DFT results

Q: What does PBE give for Ba2MnO3 (C2/c) (remark: not the ground state)?
A: The formation energy is -2.19 eV per atom.

Task: estimate the PBEsol+D3 result for Cs3KNa4Se4 (P-43m).
Answer: formation energy -1.08 eV per atom

Task: estimate the PET-MAD-S 1.6+D3(BJ) (machine-learned potential) result for Bi3SbTe6 (Cm).
Answer: formation energy -0.26 eV per atom

Task: estimate the r2SCAN+D4 result for a 2D sheet of BiSbTe3 (P2/m) (number of layers: 1) (remark: doubtful: it includes the strain energy of another functional's geometry).
Answer: formation energy -0.15 eV per atom

Q: What does PET-OMat-S (machine-learned potential) give for SrPtIn2 (Cmcm)?
A: The formation energy is -0.68 eV per atom.

Task: estimate the PBE result for In2AlP3 (P-3m1).
Answer: formation energy -0.09 eV per atom

Q: What does PBEsol give for CdZnAl3GaO8 (R3m)?
A: The formation energy is -2.38 eV per atom.

Task: estimate the PBEsol result for PdNiSi2 (Pmc21).
Answer: formation energy -0.60 eV per atom

Task: estimate the MACE-MPA-0 (machine-learned potential) result for ilmenite-type MgSnO3 (R-3).
Answer: formation energy -2.24 eV per atom

Task: estimate the PW91 result for Pb5Se3Te2 (C2/m) (remark: doubtful: it includes the strain energy of another functional's geometry).
Answer: formation energy -0.52 eV per atom

Q: What does PBEsol give for cubic CsSnCl3?
A: The formation energy is -1.48 eV per atom.

Task: estimate the r2SCAN result for PdAuSn8 (C222).
Answer: formation energy -0.06 eV per atom

Q: What does PBEsol give for Sc2TaNbO8 (P2)?
A: The formation energy is -3.24 eV per atom.

Q: What does PBE give for ZrPtSi2 (Pmc21) (remark: doubtful: it includes the strain energy of another functional's geometry)?
A: The formation energy is -0.58 eV per atom.

Q: What does LDA give for Sr3Zr2Nb2O12 (R-3m) (remark: doubtful: it includes the strain energy of another functional's geometry)?
A: The formation energy is -3.54 eV per atom.

Experiment gives LiAlO2 (phase not stated) a formation enthalpy of -1189.6 kJ/mol, or -3.0823 eV/atom (298 K).
Q: What does PBEsol give for LiAlO2 (Pna21)?
A: The formation energy is -2.80 eV per atom.

When MoB2 (phase not stated) is measured, the formation enthalpy is -23 kcal/mol (298 K).
Q: What does PBE+rVV10L give for rhombohedral MoB2 (remark: doubtful: it includes the strain energy of another functional's geometry)?
A: The formation energy is -0.46 eV per atom.

Q: What does PBE give for CdPdO2 (Pmna)?
A: The formation energy is -0.70 eV per atom.

Task: estimate the PBE result for HfZrN2 (Pm) (remark: doubtful: it includes the strain energy of another functional's geometry).
Answer: formation energy -1.81 eV per atom

Task: estimate the r2SCAN+D3(BJ) result for a 2D sheet of ZrSeS2 (Pm) (number of layers: 1).
Answer: formation energy -1.36 eV per atom

Q: What does PET-OMat-S (machine-learned potential) give for a 2D sheet of GeSb2Te4 (R3m) (number of layers: 1) (remark: doubtful: it includes the strain energy of another functional's geometry)?
A: The formation energy is -0.10 eV per atom.

Q: What does PBE give for NbWTi2O8 (Pm)?
A: The formation energy is -2.59 eV per atom.

Task: estimate the SCAN result for a 2D sheet of Sn2GeSe6 (C2/m) (number of layers: 1) (remark: doubtful: it includes the strain energy of another functional's geometry).
Answer: formation energy -0.23 eV per atom

Q: What does PBE give for Mg4ZnO5 (I4/m) (remark: doubtful: it includes the strain energy of another functional's geometry)?
A: The formation energy is -2.33 eV per atom.

Q: What does PBE give for Al2PAs (Pm)?
A: The formation energy is -0.55 eV per atom.

Task: estimate the LDA result for In4SeS3 (Pm-3m).
Answer: formation energy -0.53 eV per atom

Q: What does PET-OMat-S (machine-learned potential) give for W2MoN3 (P3m1)?
A: The formation energy is -0.20 eV per atom.

Task: estimate the PBE+D3(BJ) result for AlTaTe4 (P2/m).
Answer: formation energy -0.26 eV per atom

Q: What does r2SCAN give for PbGeO3 (Cm) (remark: doubtful: it includes the strain energy of another functional's geometry)?
A: The formation energy is -1.41 eV per atom.

Q: What does r2SCAN+D3(BJ) give for RbTlTe (Pnma) (remark: doubtful: it includes the strain energy of another functional's geometry)?
A: The formation energy is -0.80 eV per atom.

When InS (Pnnm) is measured, the formation enthalpy is -133.9 kJ/mol, or -0.6939 eV/atom (298 K).
Task: estimate the r2SCAN result for orthorhombic InS (Pnnm).
Answer: formation energy -0.72 eV per atom

Measurements on Pb3O4 (P42/mbc) find a formation enthalpy of -734.7 kJ/mol, or -1.088 eV/atom (tetragonal, 298 K).
Q: What does optB86b-vdW give for Pb3O4 (P42/mbc) (remark: doubtful: it includes the strain energy of another functional's geometry)?
A: The formation energy is -1.23 eV per atom.